First-principles data

DFT (PBEsol) gives AlGa2LuO6 in No. 146 a heat of formation of -2.62 eV/atom.

revPBE gives hexagonal close-packed Nb a density of states N(E) averaged over approximately E_F ± 0.2 eV of 1.406 states/eV per atom.

DFT-LDA gives AlAg in No. 187 (+1.6% axial strain in the [0001] direction) a density of states N(E) averaged over approximately E_F ± 0.2 eV of 0.270 states/eV per atom and an average band velocity magnitude at E_F of 9.732 10⁵ m/s.

r2SCAN+D3(BJ) predicts that SnTaTe4 in No. 10 has a Fermi-level density of states of 0.417 states/eV per atom.

DFT (PBEsol) predicts that CrVO4-type PVO4 in No. 63 (-0.75% equibiaxial strain in (001)) has a net magnetization of 0.33 μB per atom.

DFT (PBE) gives NbMgO3 in No. 221 a density of states N(E) averaged over approximately E_F ± 0.2 eV of 0.304 states/eV per atom.

PW91 gives RuTiSr2S6 in No. 87 a density of states N(E) averaged over approximately E_F ± 0.2 eV of 0.292 states/eV per atom.

DFT (PBE) predicts that AlV4C3 MAX phase has a volume per atom of 10.5 Å³ per atom.